Relaxed structures from a DFT study of the aqueous cleavage of the Si-C bond of Si(OH)3-CH3 (a cluster model of a low-k organosilicate) by HF2⁻; 6 further explicit waters

They can include metastable forms and fragments. Learned potentials proposed many of the starting structures.

The reactants' complex (1 C, 2 F, 19 H, 9 O and 1 Si atoms, charge -1, singlet), relaxed in B3LYP-D4 in a continuum of water:
32
pbc="F F F"
O 0.154 -0.73 1.526
Si -1.406 -0.206 1.405
O -1.477 1.032 0.306
O -2.386 -1.396 0.833
C -1.983 0.319 3.075
F 1.592 2.064 -2.342
F 1.19 -1.612 -0.688
O 0.645 2.66 0.152
O 0.598 -0.058 -2.664
O 2.266 1.1 1.776
O 3.495 -0.373 -0.25
O -1.131 -2.837 -1.113
O -2.021 0.428 -2.292
H 0.577 -1.081 0.69
H 1.147 1.092 -2.491
H -2.022 -1.945 0.09
H -1.366 1.151 3.45
H -3.029 0.662 3.034
H -1.919 -0.511 3.796
H -0.388 0.072 -2.59
H 1.286 2.193 0.742
H 1.001 2.518 -0.752
H -1.425 -2.574 -1.998
H 1.515 0.477 1.886
H -0.225 -2.448 -1.02
H 2.823 0.643 1.103
H 2.678 -0.903 -0.432
H -1.917 0.647 -1.332
H -0.703 1.666 0.259
H 4.152 -1.017 0.053
H 0.845 -0.658 -1.9
H -2.565 -0.374 -2.31

The products' complex (1 C, 2 F, 19 H, 9 O and 1 Si atoms, charge -1, singlet), relaxed in B3LYP-D4 in a continuum of water:
32
pbc="F F F"
O 1.388 0.174 -0.132
Si 0.931 1.65 0.363
O -0.309 1.61 1.408
O 0.679 2.706 -0.843
C 1.624 -0.139 3.808
F 0.384 -0.834 -2.213
F 2.193 2.256 1.164
O 0.503 -2.224 1.142
O -1.65 2.352 -2.102
O 0.081 1.087 -4.055
O -1.692 -0.683 1.406
O -2.072 -0.197 -1.351
O 0.135 -3.308 -1.386
H 1.014 -0.206 -0.995
H -0.849 0.777 1.482
H -0.198 2.658 -1.313
H 0.574 -0.443 3.695
H 2.169 -0.37 2.882
H 2.079 -0.685 4.647
H 1.673 0.942 4.001
H 0.376 -2.724 0.3
H 0.975 -1.416 0.851
H -1.935 1.455 -1.772
H -2.393 2.953 -1.944
H -0.543 1.667 -3.582
H 0.235 0.353 -3.414
H -2.305 -0.932 2.114
H -0.969 -1.367 1.397
H -1.191 -0.498 -1.679
H -2.047 -0.365 -0.385
H 0.262 -2.408 -1.787
H 0.878 -3.84 -1.708

An intermediate (1 C, 2 F, 19 H, 9 O and 1 Si atoms, charge -1, singlet), relaxed in B3LYP-D4 in a continuum of water:
32
pbc="F F F"
O 1.208 -0.654 1.653
Si 1.262 0.101 -0.075
O 0.216 1.307 0.435
O 0.59 -1.344 -0.637
C 3.11 0.362 0.071
F 1.223 0.677 -1.725
F -0.705 -1.63 2.653
O -3.327 0.741 -0.157
O 2.857 -2.92 1.756
O -1.875 0.805 2.117
O -1.99 -1.14 -1.761
O -1.542 2.544 -1.353
O -0.863 0.769 -3.47
H 1.598 -0.078 2.328
H -0.254 1.81 -0.272
H 0.523 -2.052 0.02
H 3.483 1.1 -0.653
H 3.626 -0.593 -0.127
H 3.404 0.681 1.083
H 0.163 -1.186 2.189
H -4.285 0.78 -0.023
H -2.916 0.721 0.749
H 2.293 -2.114 1.724
H 3.562 -2.741 1.117
H -1.664 -0.099 2.428
H -1.076 1.039 1.58
H -1.112 -1.237 -1.329
H -2.498 -0.538 -1.173
H -2.277 2.026 -0.955
H -1.353 2.062 -2.188
H -1.374 0.061 -3.012
H -0.007 0.74 -2.993

An intermediate (1 C, 2 F, 19 H, 9 O and 1 Si atoms, charge -1, singlet), relaxed in B3LYP-D4 in a continuum of water:
32
pbc="F F F"
O -0.553 -1.36 -0.989
Si -1.809 -1.155 0.138
O -0.766 0.394 0.805
O -1.626 -1.851 1.628
C -3.163 0.069 -0.253
F -2.63 -2.535 -0.452
F 1.535 0.23 1.945
O 2.945 0.452 -1.782
O -0.076 -0.84 3.702
O 2.362 2.22 0.344
O 0.283 0.609 -2.725
O -0.186 2.489 -0.747
O 2.091 -1.505 0.01
H -0.693 -2.144 -1.543
H 0.132 0.278 1.241
H -1.112 -1.407 2.34
H -2.785 0.868 -0.911
H -4.021 -0.409 -0.748
H -3.518 0.553 0.67
H 0.641 -0.448 3.138
H 2.1 0.561 -2.267
H 2.751 -0.301 -1.173
H 0.331 -1.601 4.142
H 2.1 1.533 1.004
H 0.725 2.538 -0.368
H 2.677 1.689 -0.423
H -0.069 -0.123 -2.162
H -0.109 0.486 -3.602
H -0.656 1.182 0.197
H -0.064 1.979 -1.58
H 1.187 -1.543 -0.369
H 1.977 -0.908 0.79
